Calculations on Ga4Te3S (space group Cm) with MACE-MPA-0+D3(BJ) (machine-learned potential) yield a shear modulus (VRH average) of 19.28 GPa, a Hill-averaged Young's modulus of 47.85 GPa, a Γ-point frequency of the computational cell's topmost phonon branch of 263.1 cm⁻¹ and a polycrystalline Poisson's ratio ν (Hill average) of 0.241.
Calculations on Cd2Zn2SnGeO8 (space group Pmm2) with MACE-MPA-0+D3(BJ) (machine-learned potential) yield a shear modulus (VRH average) of 48.46 GPa, a Hill-averaged Young's modulus of 130.4 GPa, a Γ-point frequency of the computational cell's topmost phonon branch of 685.9 cm⁻¹, a ΔE_mix vs. Pmma CdZnSnO4 and Pmma CdZnGeO4 of 7.856 meV/atom, a polycrystalline Poisson's ratio ν (Hill average) of 0.345 and a polycrystalline longitudinal sound velocity of 5.665 km s⁻¹.
Calculations on C7 Si6 Sn1 (space group R3m) with MACE-MPA-0 (machine-learned potential) yield a shear modulus (VRH average) of 137.2 GPa, a Hill-averaged Young's modulus of 335.7 GPa, an elastic stiffness constant C11 of 400.8 GPa, an elastic stiffness constant C12 of 119.9 GPa, an elastic stiffness constant C13 of 78.03 GPa and an elastic stiffness constant C33 of 469.6 GPa.
With PET-OMat-S (machine-learned potential), we obtain for B4 Os1 Ru1 (space group Pmm2) a shear modulus (VRH average) of 171.4 GPa and a Hill-averaged Young's modulus of 428.7 GPa.
Calculations on As2 Co2 Th1 (space group P4/nmm) with MACE-MPA-0 (machine-learned potential) yield a shear modulus (VRH average) of 61.20 GPa, a Hill-averaged Young's modulus of 161.8 GPa, an elastic stiffness constant C11 of 234.3 GPa, an elastic stiffness constant C12 of 91.31 GPa, an elastic stiffness constant C13 of 119.5 GPa and an elastic stiffness constant C33 of 233.8 GPa.
With MACE-MPA-0 (machine-learned potential), we obtain for Ge3 Si2 Sn1 (space group I-4m2) a shear modulus (VRH average) of 28.15 GPa, a Hill-averaged Young's modulus of 73.62 GPa, an elastic stiffness constant C11 of 106.8 GPa, an elastic stiffness constant C12 of 35.69 GPa, an elastic stiffness constant C13 of 50.70 GPa and an elastic stiffness constant C33 of 86.41 GPa.
With GFN1-xTB (tight binding), we obtain for zinc-blende SnSi a shear modulus (VRH average) of 23.98 GPa, a Hill-averaged Young's modulus of 63.94 GPa, a ΔH_mix from the Fd-3m end members Si and Sn of 230.1 meV/atom, a polycrystalline Poisson's ratio ν (Hill average) of 0.333, a polycrystalline longitudinal sound velocity of 4.644 km s⁻¹ and a shear sound speed (polycrystalline) of 2.324 km s⁻¹.
With MACE-MPA-0 (machine-learned potential), we obtain for Mg4Zn3HgSe2Te6 (space group Cm) a shear modulus (VRH average) of 15.53 GPa, a Hill-averaged Young's modulus of 41.19 GPa, a Γ-point frequency of the computational cell's topmost phonon branch of 252.4 cm⁻¹, a ΔE_mix vs. Pmm2 Mg2Hg2SeTe3 and Pmm2 Mg2Zn2SeTe3 of 2.118 meV/atom, a polycrystalline Poisson's ratio ν (Hill average) of 0.326 and a polycrystalline longitudinal sound velocity of 3.578 km s⁻¹.
With MACE-MPA-0 (machine-learned potential), we obtain for Cd1 O4 Si1 Zn1 (space group Imma) a shear modulus (VRH average) of 49.41 GPa, a Hill-averaged Young's modulus of 134.3 GPa, a Γ-point frequency of the computational cell's topmost phonon branch of 771.5 cm⁻¹, a polycrystalline Poisson's ratio ν (Hill average) of 0.359, a polycrystalline longitudinal sound velocity of 6.260 km s⁻¹ and a shear sound speed (polycrystalline) of 2.935 km s⁻¹.
With DFT-PBEsol, we obtain for As2 Ga1 In3 P2 (space group Pm) a shear modulus (VRH average) of 31.03 GPa, a Hill-averaged Young's modulus of 79.87 GPa, a ΔE_mix vs. Pmn21 In2PAs and Pmn21 Ga2PAs of 21.32 meV/atom, a polycrystalline Poisson's ratio ν (Hill average) of 0.287, an empirical-model Hv of 4.686 GPa and a polycrystalline longitudinal sound velocity of 4.495 km s⁻¹.
With MACE-MPA-0 (machine-learned potential), we obtain for Ge1 Hf1 O8 Sn2 (space group Immm) a shear modulus (VRH average) of 88.69 GPa, a Hill-averaged Young's modulus of 228.0 GPa, a Γ-point frequency of the computational cell's topmost phonon branch of 774.1 cm⁻¹, a ΔE_mix vs. Cmmm HfSnO4 and Cmmm GeSnO4 of 26.41 meV/atom, a polycrystalline Poisson's ratio ν (Hill average) of 0.285 and a polycrystalline longitudinal sound velocity of 6.425 km s⁻¹.
With SevenNet-0 (machine-learned potential), we obtain for TiVNb2O8 (space group Immm) a shear modulus (VRH average) of 57.60 GPa, a Hill-averaged Young's modulus of 154.0 GPa, a Γ-point frequency of the computational cell's topmost phonon branch of 643.4 cm⁻¹, a ΔE_mix vs. Cmmm VNbO4 and Cmmm TiNbO4 of -22.16 meV/atom, a polycrystalline Poisson's ratio ν (Hill average) of 0.337 and a polycrystalline longitudinal sound velocity of 6.917 km s⁻¹.
Calculations on C2 W1 Zr1 (space group P-6m2) with PET-OMAD-S (machine-learned potential) yield a shear modulus (VRH average) of 129.6 GPa, a Hill-averaged Young's modulus of 332.8 GPa, an elastic stiffness constant C11 of 439.7 GPa, an elastic stiffness constant C12 of 135.9 GPa, an elastic stiffness constant C13 of 145.0 GPa and an elastic stiffness constant C33 of 602.1 GPa.
With DFT-PBE, we obtain for S2 Se1 Te2 Zn5 (space group Imm2) a shear modulus (VRH average) of 26.31 GPa and a Hill-averaged Young's modulus of 68.11 GPa.
Calculations on Ge1 Ni1 Pt1 Si1 (space group P2_1/m) with MACE-MPA-0 (machine-learned potential) yield a shear modulus (VRH average) of 56.85 GPa, a Hill-averaged Young's modulus of 150.9 GPa, a polycrystalline Poisson's ratio ν (Hill average) of 0.328, a polycrystalline longitudinal sound velocity of 4.683 km s⁻¹, a shear sound speed (polycrystalline) of 2.371 km s⁻¹ and an elastic-constant Debye temperature TD of 324.1 K.
Calculations on ZrSn2PtSe8 (space group P2/m) with PBE+D3(BJ) yield a shear modulus (VRH average) of 16.37 GPa, a Hill-averaged Young's modulus of 42.36 GPa and a polycrystalline Poisson's ratio ν (Hill average) of 0.293.